Computed values

compound & space group & case & functional & remark & core-level F 1s binding-energy shift (relative to F on O's site at charge +1) [eV] & initial-state part of the F 1s shift (relative to F on O's site at charge +1) [eV] & final-state (screening) part of the F 1s shift (relative to F on O's site at charge +1) [eV] \\
\hline
monoclinic HfO$_2$ & #14 & ($\mathrm{Ti_{Hf}}$ + $\mathrm{F_{i}}$) complex, charge -1, atom: F with 3 Hf at 2.18 to 2.35 Å and 6 O at 2.26 to 2.59 Å, part of the defect & r2SCAN ΔSCF & such values missed their lab check, which had only other elements & -2.05 & -1.86 & -0.19 \\